First-principles data

## ZrIrSi in #189
DFT (LDA) results
N(E) within ~0.2 eV of E_F: 0.511 states/eV per atom

## Ti5Si in #65
r2SCAN+SOC results
remark: doubtful: the average over energy may be far from the value at the Fermi level itself, and can even change the other way
N(E) within ~0.2 eV of E_F: 0.970 states/eV per atom

## TiVIr6 in P-6m2, at 10 GPa
DFT (LDA) results
N(E) within ~0.2 eV of E_F: 0.604 states/eV per atom

## ScHfIn4 in #216
AM05 results
N(E) within ~0.2 eV of E_F: 0.483 states/eV per atom

## MnAgTl2Te4 in #121
GAM results
N(E) within ~0.2 eV of E_F: 0.458 states/eV per atom
spin polarization P close to the Fermi level: -43.66 %
maximum local spin moment: 4.342 μB

## epsilon-Cu3Sn in #59, +4.5% shear strain between [010] and [100]
PBEsol+D3(BJ) results
N(E) within ~0.2 eV of E_F: 0.267 states/eV per atom

## Pd4Ag5 in #71
DFT (LDA) results
N(E) within ~0.2 eV of E_F: 0.446 states/eV per atom

## Rh3ReAs4 in #6, +1% biaxial strain in the (001) plane
HSEsol results
N(E) within ~0.2 eV of E_F: 0.359 states/eV per atom
strain energy: 2.713 meV per atom
average in-plane stress (σ_xx + σ_yy)/2 (tensile > 0): 2.945 GPa

## CaAu4In2 in #139, on the lattice of CaAu4Ag2
DFT (r2SCAN) results
N(E) within ~0.2 eV of E_F: 0.302 states/eV per atom

## Y5ScGa2O2 in #38, +3% shear strain between [010] and [100]
DFT-PBEsol results
N(E) within ~0.2 eV of E_F: 0.724 states/eV per atom
strain energy: 3.021 meV per atom
τ: 1.629 GPa

## W2IrAg in Pmm2, at 4 GPa
hybrid DFT (HSE06) results
N(E) within ~0.2 eV of E_F: 0.479 states/eV per atom
Fermi velocity averaged over the Fermi surface: 5.423 10⁵ m/s

## Fe7Mn3 in #156
DFT-PBEsol results
N(E) within ~0.2 eV of E_F: 1.202 states/eV per atom

## Nb2PtPd3 in #25, +1.5% biaxial strain in the (100) plane, other dimensions held
DFT-PBEsol results
N(E) within ~0.2 eV of E_F: 0.621 states/eV per atom
strain energy: 11.07 meV per atom
average in-plane stress (σ_xx + σ_yy)/2 (tensile > 0): 7.708 GPa

## ZrFeC2 in #129
rVV10 results
N(E) within ~0.2 eV of E_F: 0.398 states/eV per atom
shear modulus (VRH average): 115.4 GPa
Hill-averaged Young's modulus: 298.4 GPa
elastic constant C11: 378.9 GPa
elastic constant C12: 148.2 GPa
elastic constant C13: 158.8 GPa

## Zr3Rh in #223, on the lattice of Nb3Rh
HSEsol results
N(E) within ~0.2 eV of E_F: 0.651 states/eV per atom

## Ta3VC4 in #221, +0.8% uniaxial strain along [001]
TASK results
N(E) within ~0.2 eV of E_F: 0.426 states/eV per atom

## copper germanium sulfide (Cu2GeS3) in #44, +3% biaxial strain in the (100) plane
DFT (r2SCAN) results
N(E) within ~0.2 eV of E_F: 0.041 states/eV per atom
average in-plane stress (σ_xx + σ_yy)/2 (tensile > 0): 4.137 GPa

## Y2Zn2Cu in #12, on the lattice of La2Zn2Cu
hybrid DFT (HSE06) results
N(E) within ~0.2 eV of E_F: 0.573 states/eV per atom

## Sr2Au3ZnGa4 in #115
DFT-PBEsol results
N(E) within ~0.2 eV of E_F: 0.436 states/eV per atom

## TaV2Si6 in #21, -1.5% biaxial strain in the (001) plane
DFT (r2SCAN) results
N(E) within ~0.2 eV of E_F: 0.468 states/eV per atom
strain energy: 8.459 meV per atom
average in-plane stress (σ_xx + σ_yy)/2 (tensile > 0): -6.875 GPa

## Pd2AuCoSn4 in #164
LAK results
N(E) within ~0.2 eV of E_F: 0.533 states/eV per atom

## CuZrP2 in P4/nmm, at 6 GPa
mBEEF results
N(E) within ~0.2 eV of E_F: 0.299 states/eV per atom

## tungsten disulfide (WS2) in #166
optB88-vdW results
N(E) within ~0.2 eV of E_F: 0.400 states/eV per atom
Fermi velocity averaged over the Fermi surface: 4.430 10⁵ m/s

## YSc4Mn5 in P4/mmm
DFT-PBEsol results
N(E) within ~0.2 eV of E_F: 1.468 states/eV per atom
spin polarization P close to the Fermi level: -63.39 %
maximum local spin moment: 2.850 μB

## PuGa2 in P6/mmm, +2.25% biaxial strain in the (11-20) plane, other dimensions held
WC results
N(E) within ~0.2 eV of E_F: 1.939 states/eV per atom
Fermi velocity averaged over the Fermi surface: 1.461 10⁵ m/s
spin polarization P close to the Fermi level: 69.15 %
maximum local spin moment: 5.016 μB

## Y2Ni2CGe2 in #12, at 4 GPa
DFT-PBEsol results
N(E) within ~0.2 eV of E_F: 0.707 states/eV per atom

## Ga4N2AsSb in #115
DFT-PBEsol results
N(E) within ~0.2 eV of E_F: 0.263 states/eV per atom

## NbW8 in I4/mmm, -3% biaxial strain in the (001) plane
DFT (r2SCAN) results
N(E) within ~0.2 eV of E_F: 0.363 states/eV per atom
strain energy: 54.47 meV per atom
average in-plane stress (σ_xx + σ_yy)/2 (tensile > 0): -18.52 GPa

## AuCu4NiSn2 in Amm2
DFT-PBEsol results
N(E) within ~0.2 eV of E_F: 0.399 states/eV per atom

## Hf2OCl5 in #139, -2% biaxial strain in the (001) plane
DFT-PBEsol results
N(E) within ~0.2 eV of E_F: 0.288 states/eV per atom
strain energy: 11.78 meV per atom
average in-plane stress (σ_xx + σ_yy)/2 (tensile > 0): -3.562 GPa

## Nb2GeAs3 in #115
hybrid DFT (HSE06) results
N(E) within ~0.2 eV of E_F: 0.203 states/eV per atom
shear modulus (VRH average): 71.03 GPa
Hill-averaged Young's modulus: 184.4 GPa
elastic constant C11: 200.7 GPa
elastic constant C12: 141.8 GPa
elastic constant C13: 96.56 GPa

## Mg2YIn3 in #65
DFT (r2SCAN) results
N(E) within ~0.2 eV of E_F: 0.392 states/eV per atom